Calculated properties

At the level of a mean-field microkinetic model on rev-vdW-DF2 (worse than guessing on published processes), thermal ALD of CoSi₂ from sequential [Co(iPr-amd)2] and then SiH₂I₂ pulses on mixed Co/Si-terminated CoSi₂(110) (doses: 10 Pa for 2 s then 100 Pa for 10 s, with 5 s purges, iPr-amd: N,N'-diisopropylacetamidinate) (remark: this model missed its lab check; the precursor already loosens a ligand as it lands; the model has no sink for the precursor's carbon, so any that stays limits growth; no growth of CoSi2, with solid C favoured; that may be false, as this functional puts deposition too far uphill; not yet steady) shows a net number of Co atoms deposited per unit area per cycle at 100 °C of 0.0098 atoms/nm², a net number of Si atoms deposited per unit area per cycle at 100 °C of 0.020 atoms/nm², a net number of Co atoms deposited per unit area per cycle at 400 °C of 0.00 atoms/nm² and a net number of Si atoms deposited per unit area per cycle at 400 °C of 0.00 atoms/nm².